Calculated properties

## BiIn2S4 in Imma, No. 74, electrons
r2SCAN+SOC results
remark: The undoped crystal's own electrons and holes change the coefficient by 10 μV/K or more up to 10²¹ per cm³ at 300 K, up to 10²¹ at 600 K and up to 10²¹ at 900 K, and the second set's often at heavier doping and lower temperature too. Those values hang on the overlap, and on giving electrons and holes the same relaxation time. r2SCAN can close a real gap. HSE06 gives these bands no gap
S (900 K, doping 1e+18 cm⁻³): -9 uV/K
S (900 K, doping 1e+19 cm⁻³): -9 uV/K
S (900 K, doping 1e+20 cm⁻³): -9 uV/K
S (900 K, doping 1e+21 cm⁻³): -4 uV/K

## NdOF in Pnma, No. 62
DFT-r2SCAN results
RMS atomic displacement (Nd, a axis, 298 K): 0.071 Å
b-axis RMS displacement of Nd at 298 K: 0.071 Å
298 K rms displacement ⟨u_c²⟩^(1/2) of neodymium atoms: 0.068 Å
RMS atomic displacement (O, a axis, 298 K): 0.086 Å
b-axis RMS displacement of O at 298 K: 0.077 Å
298 K rms displacement ⟨u_c²⟩^(1/2) of oxygen atoms: 0.080 Å

## CdAsP in I212121
DFT-r2SCAN results
remark: signs depend on the cell's orientation
piezoelectric matrix element e14 (stress-charge form): 0.09 C/m²
piezoelectric matrix element e25 (stress-charge form): -0.13 C/m²
piezoelectric matrix element e36 (stress-charge form): 0.45 C/m²

## ScSe2 in C2/m, No. 12, at a temperature of 300 K
DFT-r2SCAN results
median heat-carrier speed in the most thermally conductive direction: 1.8 km/s
median lifetime of the phonons responsible for heat conduction along the easiest heat-flow direction: 11 ps

## Pt2Sn3 in P63/mmc, No. 194
PBEsol+SOC results
resistivity ρ at 300 K: 18.0 μΩ·cm

## BOS in P1, No. 1, electrons
r2SCAN+SOC results
S (300 K, doping 1e+18 cm⁻³): -683 uV/K
S (300 K, doping 1e+19 cm⁻³): -485 uV/K
S (300 K, doping 1e+20 cm⁻³): -287 uV/K
S (300 K, doping 1e+21 cm⁻³): -94 uV/K

## AgCuAl2Te4 in I-42m, No. 121
r2SCAN+SOC results
remark: The undoped crystal's own electrons and holes change the coefficient by 10 μV/K or more up to 10¹⁸ per cm³ at 900 K, and the second set's often at heavier doping and lower temperature too. Those values hang on the gap, and on giving electrons and holes the same relaxation time. r2SCAN usually makes a gap too narrow. HSE06 gives these bands a gap of 1.30 eV
intrinsic a-axis thermopower at 600 K: -440 uV/K
intrinsic a-axis thermopower at 900 K: -315 uV/K
Seebeck tensor component S_cc at 600 K without doping: -362 uV/K
Seebeck tensor component S_cc at 900 K without doping: -227 uV/K

## CaZnP in C2/m, No. 12
DFT-r2SCAN results
remark: without LO-TO splitting
ω_max(Γ): 288 cm-1